DFT results

## tetragonal Cu2GeSiAs4 (I-4)
DFT-r2SCAN results
absorption cross section per unit volume of a small sphere in water from 400 to 700 nm: 14 μm²/μm³
absorption cross section per unit volume of a small sphere in water from 700 to 1350 nm: 14 μm²/μm³

## tetragonal Rh3Zn (I4/mmm)
DFT-r2SCAN results
V/N: 13.6 Å^3/atom

## Ti5Sn (Cmmm)
DFT-r2SCAN results
principal component of the electric field gradient at the tin site: 3.04 ×10²¹ V/m²
asymmetry parameter η of the Sn EFG tensor: 0.02

## orthorhombic Ti2PdPt5 (Pbam)
DFT-r2SCAN results
DOS at the Fermi level: 0.21 per eV per atom

## rhombohedral Rb4KCe3Se8 (R-3m)
r2SCAN+rVV10 results
normalized first moment of the occupied Ce 4f projected density of states about EF: -0.93 eV
Se 4p electron count per atom (filled states): 4.8
normalized first moment of the occupied Se 4p projected density of states about EF: -1.85 eV

## rhombohedral Pt2AgAu (R3m)
DFT-r2SCAN results
V/N: 16.2 Å^3/atom

## orthorhombic Ca11SnSb9 (Iba2), 121Sb Mössbauer spectrum
r2SCAN+rVV10 results
average isomer shift relative to InSb: 0.76 mm/s

## hexagonal Y3ZnGa3Sn2 (P-62m)
DFT-r2SCAN results
V/N: 22.2 Å^3/atom

## K3SiF7 (P4/mbm)
DFT-r2SCAN results
formation enthalpy: -3.33 eV/atom

## triclinic C29H29NO8S2 (P1)
r2SCAN+rVV10 shifted to the HSE06 gap results
direct absorption onset at α = 1 μm⁻¹: 4.90 eV
calculated energy difference ΔE (absorption onset minus band gap): 0.01 eV
direct absorption onset at α = 10 μm⁻¹: 4.96 eV
absorption coefficient at 589 nm from direct transitions: 0.00 per μm
ideal solar cell efficiency η (thickness L = 0.5 μm, direct absorption): 0.0 %

## trigonal NaMgNiAtO6 (P312)
DFT-HSE06 results
calculated direct band gap: 2.30 eV
calculated band-gap energy (incl. SOC): 2.29 eV

## rhombohedral K3Tl3ZnF8 (R-3m)
DFT-r2SCAN results
formation enthalpy: -2.42 eV/atom